Calculated properties

| Compound | Symmetry | Case | Functional | BSE core-exciton binding energy of the first S K-edge peak [eV] | Sulfur K-edge XANES linear dichroic signal [Mb] |
|---|---|---|---|---|---|
| BF$_{7}$S | P2$_{1}$3, no. 198 | element: S | BSE on r2SCAN | 7.6 | 0.00 |